Calculations on ordered Sn0.5Si1.5GeC (Cm) with LAK (remark: doubtful: it includes the strain energy of another functional's geometry) yield a formation energy of 0.4 eV/atom.